InGa5Te3Se3, neutral Se-on-Te antisite (site 1 of 3) in a sheet, 36-atom cell; HSE06; calculated widest gap near the Fermi level 2.441 eV; calculated gap between filled and empty levels 2.441 eV
intermetallic ZrRuAl in #63, (100)-oriented surface, 6.1 Å film; r2SCAN; density of states within about 0.2 eV of the Fermi level 0.683 states/eV per atom
barium iridium platinum germanide Ba$_{2}$IrPt$_{3}$Ge$_{4}$ in #115, neutral Pt self-interstitial (Pt$_{\mathrm{i}}$), 30-atom cell, from the pure elements; optB88-vdW (remark: doubtful: it includes the strain energy of another functional's geometry); defect formation energy 2.09 eV
rubidium scandium thallium iodide RbScTl$_{2}$I$_{6}$ in #146; HSE06; calculated widest gap near the Fermi level 3.308 eV; calculated gap between filled and empty levels 3.308 eV
lanthanum zinc silicide LaZn$_{3}$Si in #107; HSE06; calculated band gap 0.00 eV
calcium lanthanum cobalt arsenide CaLaCo$_{4}$As$_{4}$ in #123; HSE06; calculated band gap 0.00 eV
intermetallic Sc$_{6}$Cu$_{5}$Zn in #65, (010)-oriented surface, 13.7 Å film; r2SCAN+D3(BJ) (remark: doubtful: it includes the strain energy of another functional's geometry); surface energy 1.70 J/m²
hafnium molybdenum oxide HfMo$_{2}$O$_{8}$, neutral Mo vacancy (V$_{\mathrm{Mo}}$) in a sheet, 33-atom cell; HSE06 (remark: doubtful); calculated widest gap near the Fermi level 2.150 eV
ScVB4 in P6/mmm, (11-20) surface, 6.0 Å film; r2SCAN; surface energy 3.40 J/m²
manganese antimonide MnSb$_{2}$ in #205; HSE06 (remark: doubtful: it includes the strain energy of another functional's geometry); energy of formation 0.01 eV per atom
Ag$_{6}$GeO$_{8}$S in #141, Mg-for-Ag substitution (Mg$_{\mathrm{Ag}}$) (4-fold site), 1 in 12; HSE06; calculated gap between filled and empty levels 0.000 eV
intermetallic MnAu$_{8}$Cu$_{2}$ in #12, (001)-oriented surface, 12.1 Å film; PBEsol; mean distance to the nearest neighbour 2.670 Å; distance between the film's outermost nuclei 11.21 Å; shortest distance between two atoms 2.575 Å
intermetallic Fe$_{3}$Al$_{5}$ in #123, (110)-oriented surface, 10.4 Å film; PET-OMat-S (machine-learned potential); surface energy 1.81 J/m²
intermetallic Cu$_{3}$Sn in #194, Sb-for-Cu substitution (Sb$_{\mathrm{Cu}}$), 1 in 18; vdW-DF-cx (remark: doubtful: it includes the strain energy of another functional's geometry); substitution energy 1.71 eV
calcium gallium germanide Ca$_{3}$Ga$_{2}$Ge$_{4}$ in #12, (010)-oriented surface, 4.1 Å film; HSE06; electron affinity 3.57 eV
lanthanum indium oxide La$_{3}$InO$_{6}$ in #36, S-for-O substitution (S$_{\mathrm{O}}$) (site 4 of 4), 1 in 24; r2SCAN+D3(BJ)-ATM (remark: doubtful: it includes the strain energy of another functional's geometry); substitution energy 2.40 eV
h-Al$_{2}$Ti, Zr-for-Ti substitution (Zr$_{\mathrm{Ti}}$), 1 in 12; rMS-RPBEl; density of states within about 0.4 eV of the Fermi level 0.458 states/eV per atom
hafnium titanium nickel silicide HfTiNiSi$_{3}$ in #38, (010)-oriented surface, 3.7 Å film; PBEsol+SOC; calculated band gap 0.00 eV
cobalt zinc germanide Co$_{2}$ZnGe in #123, (110)-oriented surface, 8.0 Å film; r2SCAN; surface energy 1.45 J/m²
SrPtAu11 in P-1; r2SCAN; lattice constant a 5.661 Å; lattice constant b 7.150 Å; lattice constant c 7.203 Å
cobalt silicide CoSi in #62, (100)-oriented surface, 5.3 Å film; PBEsol+DMFT; largest lasting moment of a d shell in the paramagnet 0.649 μB; largest instantaneous moment of a d shell 1.467 μB; mass enhancement of the quasiparticles 2.372
As$_{2}$NbSi$_{2}$Ti in #99, neutral antisite Nb on the Ti sublattice (Nb$_{\mathrm{Ti}}$), 24-atom cell; TM; density of states within about 0.4 eV of the Fermi level 0.285 states/eV per atom
intermetallic Mn$_{2}$Au$_{4}$Pd$_{3}$ in #12; BLYP (remark: not the ground state); net moment 0.96 μB per atom
scandium rhodium germanide ScRhGe in #62; r2SCAN; calculated band gap 0.00 eV
Ca2CdO3 in Immm; LDA (remark: doubtful: it includes the strain energy of another functional's geometry); energy of formation -2.70 eV per atom
calcium copper arsenide CaCuAs in #109; MACE-MPA-0 (machine-learned potential); energy of formation -0.77 eV per atom
Au3Ge2 in P-1, (100) surface, 14.7 Å film; r2SCAN; density of states within about 0.2 eV of the Fermi level 0.346 states/eV per atom
Ag4Cu, (001) film, about 9 Å thick ({111} on the underlying cubic axes), with Li for the outermost Ag; HSE06; work function 3.59 eV
intermetallic VFe$_{2}$SnPb$_{2}$ in #38; PBEsol; net moment 0.77 μB per atom
SiTe$_{4}$Tl$_{2}$Zn in #121, (100)-oriented surface, 12.5 Å film; LDA; electron affinity 4.88 eV
intermetallic Ca$_{2}$Ag$_{7}$Al$_{3}$ in #10, neutral antisite Ag on the Al sublattice (Ag$_{\mathrm{Al}}$) (next to 7 Ag and 1 Al), 24-atom cell; MS-B86bl; density of states within about 0.4 eV of the Fermi level 0.395 states/eV per atom
strontium tin oxide Sr$_{2}$SnO$_{4}$ in #64, Lu-for-Sr substitution (Lu$_{\mathrm{Sr}}$), 1 in 8; PET-OMat-S (machine-learned potential); substitution energy -0.61 eV